Simulation summary

Q: What does DFT-PBEsol give for In4ZrSc5 [P4/mmm]?
A: The DOS near E_F (about ±0.2 eV) is 0.875 states/eV per atom.

Q: What does r²SCAN+SOC give for the (110) surface of Ta3V2C5 [I4/mmm] (8.7 Å film)?
A: The DOS near E_F (about ±0.2 eV) is 0.525 states/eV per atom.

Task: estimate the HSEsol result for the MoV2O6(001) surface [P4_2/mnm] (4.1 Å thick film).
Answer: DOS near E_F (about ±0.2 eV) 0.310 states/eV per atom

Q: What does DFT-PBEsol give for the (110) surface of BaYIn2 [P4/mmm] (11.0 Å film)?
A: The DOS near E_F (about ±0.2 eV) is 0.604 states/eV per atom.

Task: estimate the DFT (LDA) result for a (10-11) surface slab of Ni2PdCo2 (slab thickness of about 9 Å, surface indexed in the ordered cell).
Answer: DOS near E_F (about ±0.2 eV) 1.399 states/eV per atom, degree of spin polarisation around E_F -67.20 % and maximum spin magnetic moment on a single atom 1.829 μB

Q: What does DFT-PBEsol give for the InAu2Sr(10-10) surface [P6_3/mmc] (4.1 Å thick film)?
A: The DOS near E_F (about ±0.2 eV) is 0.450 states/eV per atom.

Q: What does DFT-PBEsol give for the InV4C2As(11-20) surface [P-6m2] (4.5 Å thick film)?
A: The DOS near E_F (about ±0.2 eV) is 0.735 states/eV per atom.

Task: estimate the DFT-r2SCAN result for a (10-10) surface slab of Ag6LaBa2 (t_film ≈ 7 Å, surface ∥ parent {11-20}_hex, Au replacing the outermost Ag) (remark: doubtful).
Answer: DOS near E_F (about ±0.2 eV) 0.669 states/eV per atom

Q: What does r²SCAN+SOC give for the Rh2TiSi(100) surface [I4/mmm] (7.8 Å thick film)?
A: The DOS near E_F (about ±0.2 eV) is 0.594 states/eV per atom.

Task: estimate the PBEsol+D3(BJ) result for a (010) surface slab of AlAg5La6 (t_film ≈ 8 Å, surface ∥ parent {110}_cubic, outermost Ag → Au).
Answer: DOS near E_F (about ±0.2 eV) 0.931 states/eV per atom

Task: estimate the DFT-PBEsol result for the GaCuZr(100) surface [Pnma] (12.9 Å thick film).
Answer: DOS near E_F (about ±0.2 eV) 0.854 states/eV per atom

Task: estimate the r²SCAN+SOC result for Ga2ZnLa2 [C2/m].
Answer: DOS near E_F (about ±0.2 eV) 0.497 states/eV per atom